FeMnPt3Ni [P4mm, tetragonal], external pressure of 6 GPa | PBEsol (remark: not the ground state) | volume per atom: 12.9 Å³/atom
Hf3Pd2Sn3 [P-62m] | PET-MAD-S 1.6 (machine-learned potential) | formation enthalpy: -0.52 eV atom⁻¹
Mg2HgS2Te [I-4m2, tetragonal] | r²SCAN | volume per atom: 27.2 Å³/atom
rocksalt indium(III) nitride [Fm-3m, cubic], biaxial ε_∥ = -1.6%, (001) plane | PBEsol | mass per unit volume: 8.663 g/cm3 | average nearest-neighbor distance: 2.288 Å | shortest In–neighbor distance in the first coordination shell: 2.288 Å | longest In bond length in the first coordination shell: 2.359 Å | strain perpendicular to the (001) plane: 1.454 %; vs lab value: unstrained InN (wurtzite, P63mc): density 6.88 g/cm³ (300 K)
Si2GeSn [P2/m], +1.5% biaxial strain in the (010) plane | r²SCAN | volume per atom: 24.7 Å³/atom
Ge7Si2C3 [Cm, monoclinic] | MACE-MPA-0 (machine-learned potential) | polycrystalline shear modulus in the Voigt-Reuss-Hill approximation: 44.44 GPa | aggregate Young's modulus Y (VRH): 120.1 GPa | Poisson's ratio (Voigt–Reuss–Hill average): 0.351 | empirical-model Hv: 6.711 GPa | polycrystalline longitudinal sound velocity: 6.165 km s⁻¹ | polycrystalline shear wave velocity: 2.952 km s⁻¹
NbRu5Al4 [P4/mmm, tetragonal] | HSE06 | D(E) averaged from about 0.2 eV below to about 0.2 eV above E_F: 0.405 states/eV per atom | polycrystalline shear modulus in the Voigt-Reuss-Hill approximation: 126.3 GPa | aggregate Young's modulus Y (VRH): 320.6 GPa | single-crystal elastic constant C11: 418.2 GPa | single-crystal elastic constant C12: 145.3 GPa | single-crystal elastic constant C13: 135.6 GPa
ordered ScSi0.25Ge0.75 [Cm, monoclinic], atomic ordering with Cm symmetry | PET-OMAD-S (machine-learned potential) | volume per atom: 18.3 Å³/atom
YCuO3 [Pbcm, orthorhombic] | HSE06 | theoretical smallest direct gap: 2.782 eV
Sc6MgZnO2 [Fm-3m, cubic], biaxial ε_∥ = -0.8%, (110) plane | HSEsol | volume per atom: 16.5 Å³/atom
trirutile-type MgBi2O6, uniaxial strain ε = +3% along [110] | TM | E_strain: 7.640 meV atom⁻¹ | stress along the uniaxial loading direction (positive for tension): 6.695 GPa
Rb3KZn2Pb2 [Pm, monoclinic], biaxial ε_∥ = -2.25%, (001) plane | PBEsol (remark: doubtful: the gap is so narrow that the bands may be inverted) | electron effective mass m*: 0.25 m_0